Computed values

At the PET-MAD-S 1.6 (machine-learned potential) level, TaNbW4 [C2/m] (remark: without LO-TO splitting) shows a top zone-centre optical mode of 224 1/cm. At the HSE level, α-lead monoxide [P4/nmm] (uniaxial strain ε = -2% along [100]) shows a calculated energy band gap of 1.88 eV. In the lab, unstrained PbO (litharge (α, tetragonal), P4/nmm) shows a band gap of 1.9 eV. At the LDA level, Zn3SeTe2 [C222] shows an average electron effective mass of 0.05 m_0. At the GGA-PBEsol level, CrB-type niobium monoboride (uniaxial strain ε = +1% along [100]) shows a mean density of states in a window of roughly ±0.2 eV centred on EF of 0.240 states/eV per atom, a ⟨vF⟩ of 5.884 10⁵ m/s, an elastic strain energy of 1.458 meV per atom and a σ (uniaxial, tension positive) of 4.165 GPa. At the PBEsol0 level, trigonal Mg₂Se₃TeZn₂ [P3m1] shows a calculated energy band gap of 2.23 eV. At the SevenNet-0+D3(BJ) (machine-learned potential) level, Ca2PbO3 [P-3m1] (remark: without LO-TO splitting) shows a top zone-centre optical mode of 472 1/cm. At the GGA-PBEsol level, tetragonal CdS₂Se₃Zn₄ [I-4m2] (remark: without LO-TO splitting) shows a top zone-centre optical mode of 308 1/cm. At the GGA-PBEsol level, monoclinic CdClS₂Sb [C2/m] (remark: without LO-TO splitting) shows a top zone-centre optical mode of 314 1/cm. At the optPBE-vdW level, monoclinic lithium orthoniobate [C2/m] shows a Voigt–Reuss–Hill shear modulus of 38.50 GPa, a VRH Young's modulus of 101.8 GPa, a Poisson's ratio (Voigt–Reuss–Hill average) of 0.322, a polycrystalline longitudinal elastic wave velocity vl of 6.152 km/s and a S-wave velocity of the polycrystalline material of 3.151 km/s. According to BLYP, tetragonal Mn₂P₂Ti [I4/mmm] has a formation energy per atom of -0.53 eV atom⁻¹. According to r²SCAN, rhombohedral GeInTe₂ [R-3m] has a mean density of states in a window of roughly ±0.4 eV centred on EF of 0.369 states/eV per atom. At the LDA level, tetragonal HfHg₃Mn₂ [P4/mmm] shows a mean density of states in a window of roughly ±0.4 eV centred on EF of 0.727 states/eV per atom and a highest spin magnetic moment among all atomic sites of 3.619 Bohr magnetons. According to r²SCAN, orthorhombic Au₂Co₃Mn₂NNi [Fmm2] (-1.5% biaxial strain parallel to (001)) has a maximum distance from Co to its first-shell neighbors of 2.020 Å and a strain along the (001) plane normal of 1.454 %. According to r2SCAN+rVV10, VMnIrNi [Pmmm] (remark: doubtful) has a mean density of states in a window of roughly ±0.2 eV centred on EF of 0.790 states/eV per atom, a ⟨vF⟩ of 3.244 10⁵ m/s, a spin polarization P close to the Fermi level of -33.38 %, a highest spin magnetic moment among all atomic sites of 3.351 Bohr magnetons and an orbital magnetic moment of the most magnetic element of 0.014 Bohr magnetons. At the HSEsol level, orthorhombic B₄V₃ [Immm] (uniaxial strain ε = +3% along [001]) shows a mean density of states in a window of roughly ±0.2 eV centred on EF of 0.284 states/eV per atom. According to r²SCAN, tetragonal KLaO₆Sn₂ [I-42m] (-1% biaxial strain parallel to (001)) (remark: doubtful) has a directionally averaged hole effective mass (harmonic mean) of 1.498 m_0.